DFT results

Compound  Space group  System  Theory  Remark  Result  experiment
tetragonal Hf1 Pd1 Zr2  P4/mmm, no. 123  -  HISS  -  density of electronic states g(E) within roughly 0.2 eV on either side of the Fermi level 0.816 states/eV per atom; Fermi velocity averaged over the Fermi surface 3.444 10⁵ m/s  -
monoclinic N6 Ti1 Zn3 Zr2  C2/m, no. 12  -  HSEsol+SOC  -  average electron effective mass 0.58 m_e  -
tetragonal ordered Zn2SbI0.5Br0.5  I-4, no. 82  -  DFT (PBEsol)  without LO-TO splitting  highest phonon wavenumber at q = 0 (without LO–TO splitting) 241 cm-1  -
tetragonal Mo1 Nb5  P4/mmm, no. 123  -  r²SCAN-L  -  volume per atom 17.7 A^3/atom  -
Ag2Li2SrP2  R-3m  on the lattice of Na2Li2SrP2  HSE06 hybrid DFT  -  theoretical bandgap energy 0.65 eV  -
YSnSb2  P4/mmm  -  vdW-DF2  -  density of electronic states g(E) within roughly 0.4 eV on either side of the Fermi level 0.622 states/eV per atom  -
trigonal Al2 Ga4 N5 Sb1  P3m1, no. 156  -  HSE06 hybrid DFT  -  formation enthalpy -0.51 eV atom⁻¹  -
trigonal Fe2 Ga2 S5  P-3m1, no. 164  +2.4% [11-20] uniaxial strain  PBEsol+SOC  not the ground state  density of electronic states g(E) within roughly 0.2 eV on either side of the Fermi level 0.799 states/eV per atom; largest on-site spin moment 3.262 μB; largest orbital moment magnitude on any atom 0.107 μB  -
cubic Cu1 Hf1 In1 Ni1  F-43m, no. 216  biaxial ε_∥ = -3%, (001) plane  HISS+SOC  -  volume per atom 15.2 A^3/atom  -
rhombohedral ordered Cd0.6Zn0.4Se0.4Te0.6  R3m, no. 160  biaxial ε_∥ = +0.75%, (0001) plane  Stillinger-Weber (force field)  -  volume per atom 29.5 A^3/atom  -
tetragonal Cu1 La1 Lu2  P4mm, no. 99  -  HSE12s  -  bulk modulus B_0 45 GPa  -
beta-molybdenum digermanide  -  -1.2% [100] uniaxial strain  HSE06 hybrid DFT  -  theoretical bandgap energy 0.00 eV  unstrained MoGe2 (phase not stated): band gap 0 eV (metallic, no gap)
tetragonal Al3 Pd2 Pt1  P4/mmm, no. 123  -  WC  -  theoretical bandgap energy 0.00 eV  -
cubic Al6 Cu1 Ti1  Fm-3m, no. 225  -  DFT (PBEsol)  -  VRH Poisson's ratio 0.263; longitudinal sound speed in the polycrystalline material 7.079 km/s; polycrystalline transverse sound velocity 4.016 km/s; θ_D from elastic constants 537.9 K  -
orthorhombic C2 Hf1 Si1  Pmc21, no. 26  -  DFT (PBEsol)  -  volume per atom 12.5 A^3/atom  -
rhombohedral Al1 As1 Cd1 S1  R3m, no. 160  with the lattice vectors of CdGaAsS  r2SCAN meta-GGA  -  frequency of the lowest Γ-point optical mode (negative values denote imaginary frequencies) 58.57 cm-1  -